Computed values

With PBEsol, we obtain for W<sub>2</sub>InC [#194] a ρ<sub>calc</sub> of 14.26 g/cm^3, an average nearest-neighbour interatomic distance of 2.322 angstrom, an a of 3.093 angstrom, a c-axis length of 13.90 angstrom and an average distance from the W site to its 3 nearest neighbors of 2.114 angstrom.

Calculations on NbMoC2 [P-62m] with OFR2 (remark: doubtful: the average over energy may be far from the value at the Fermi level itself, and can even change the other way) yield a density of states within about 0.4 eV of the Fermi energy of 0.581 states/eV per atom.

With r²SCAN+D3(BJ), we obtain for NbPtS2TeSe [P1] (P1 order with 60% unlike pairs) a density of states within about 0.4 eV of the Fermi energy of 0.468 states/eV per atom and an E − E(P1 order, 80% unlike pairs) of 1.146 meV atom⁻¹.

Calculations on Li<sub>3</sub>AsS<sub>3</sub>Te [#160] with r²SCAN0 yield a calculated VBM–CBM gap of 3.28 eV.